Computed values

Task: estimate the DFT (r2SCAN) result for Sr$_{2}$Bi$_{3}$FeO$_{12}$ (P-1, #2).
Answer: density 7.05 g/cm³, E$_{hull}$ (compound itself excluded from the hull) 94 meV per atom and E$_{coh}$ per atom 4.22 eV atom⁻¹